Compound & System & Functional & Remark & Result \\
\hline
GaAs(110):OH,H (one OH per top Ga, one H per top As) & etch step *Ga + *OH + HCl(g) + H2O(g) → *Ga-Cl + H2O(g) + H2O(g) (HCl turning OH into H2O, with H2O as the proton's relay), 1.35 nm² cell & ωB97M-V//r²SCAN+rVV10 & not checked against measurements; a better way to the gas may need less; the surface is metastable, as it has a lower form & energy change on desorption of both gaseous products 1.33 eV \\
monoclinic-phase ZrO$_{2}$($\bar{1}$11) after hydroxylation, with 2.3 nm⁻² terminal OH, 2.3 nm⁻² bridging OH and 2.3 nm⁻² H$_{2}$O & etch step *Zr + *OH + HF(g) + H2O(g) → *Zr-F + H2O(g) + H2O(g) (HF turning OH into H2O, with H2O as the proton's relay), 1.33 nm² cell & rev-vdW-DF2//r²SCAN+rVV10 & not checked against measurements; a better way to the gas may need less & ΔE for desorbing both volatile reaction products 1.69 eV \\